First-principles data

formula & space group & system & functional & remark & calculated band gap [eV] \\
\hline
monoclinic ordered Hf₀.₅Zr₀.₅Ge & No. 11 & (4,4) superlattice & GGA-PBEsol & - & 0.00 \\
ZrCr2Se & Cmcm & - & BEEF-vdW & not the ground state; doubtful & 0.00 \\
BSe & - & nanosheet, bilayer, 180° twist, Se on top of B & HSE06+D3 & - & 3.24 \\
orthorhombic Zn₂Ru₂Y₄BC & No. 51 & (2,2) superlattice & HSE & - & 0.00 \\
orthorhombic PbCuNi₂ & No. 59 & - & LDA & - & 0.00 \\
monoclinic CrVB₂ & No. 12 & (4,4) superlattice & GGA-PBEsol & - & 0.00 \\
orthorhombic ordered Ba₀.₅Sr₀.₅SnN₂ & No. 17 & (2,2) superlattice & vdW-DF3-opt2 & - & 1.36 \\
L12 SnPt₃ & - & - & HSE & - & 0.00 \\
Pt2Cu3Au3 & P2/m & 1 + 1 superlattice & r²SCAN & - & 0.00 \\
Mn₂SSe₂ & - & nanosheet, bilayer, parallel stacking, Se over S & HSE12s & - & 0.00 \\
orthorhombic ordered Ba₀.₅Ca₀.₅CuAs₀.₅Sb₀.₅ & No. 25 & (2,2) superlattice & HSE & - & 0.33 \\
RhCo4 & C2/m & - & GGA-PBEsol & - & 0.00 \\
SnNi₂Te₂ & - & nanosheet, bilayer, 180° twist, Te on top of Sn & HSE06+D3(BJ) & - & 0.00 \\
rhombohedral CrCu₂SbTe₄ & No. 166 & (1,1) superlattice & SCAN & - & 0.23 \\
orthorhombic TlF & No. 63 & - & r²SCAN & - & 2.30 \\
triclinic ordered In₀.₅Ga₀.₅VO₄ & No. 2 & (2,2) superlattice & HSE & - & 3.74 \\